Simulation summary

P63/mmc Tm(10-11) on Fm-3m Cs2GeF6(111), fit 4
functional: r²SCAN+rVV10
minimum distance across the interface d_min: 2.09 angstrom
interface dipole: 2.37 eV

Fm-3m Ag(100) on R-3m CuAlO2(01-12)
functional: r²SCAN+rVV10
minimum distance across the interface d_min: 2.64 angstrom
interface dipole: 0.522 eV

Pnma BeAl2O4(010) on Fd-3m Ge(100)
functional: r²SCAN+rVV10
interface separation energy: 0.773 J/m²
minimum distance across the interface d_min: 1.90 angstrom
interface dipole: -0.428 eV

PtCoO2(0001) contact on WSe2(0001)
functional: r²SCAN+rVV10 with HSE06 band edges
remark: this method failed a lab check: a barrier's change between two metals on one substrate
n-type Schottky barrier height: 0.472 eV
p-type Schottky barrier height: 0.944 eV